| compound | case | method | remark | result |
|---|---|---|---|---|
| amorphous SiO2 with 4.1 OH per nm² | band of the symmetric C-H stretch of CH3 bonded to Si (3 modes per cell) at the reacting site after the step O-H* + SiMe3(OEt) → O-SiMe3* + EtOH, 1.5 nm² cell | PBEsol | one small patch, and a learned potential made the glass; the product may have lower forms | mean length of the bonds involved in the stretch 1.104 angstrom |
| otherwise H-covered Si(001)-2×1 | band of the Si-Cl stretch of Cl bonded to Si (mixed with the antisymmetric Si-C stretch of C bonded to four Si; skeletal bend at C bonded to four Si; the higher in wavenumber of 2 such; one mode per cell) at the reacting site after the step SiH2Cl2(g) → SiH2Cl* + Cl* (at the two atoms of one dimer (bare Si and bare C)), 2.4 nm² cell | r2SCAN+rVV10 | the product may have lower forms | mean length of the bonds involved in the stretch 2.054 angstrom; Cartesian harmonic force constant k coupling the two atoms along their bond 14.6 eV/Å²; contribution of the assigned motion to the band 30 % |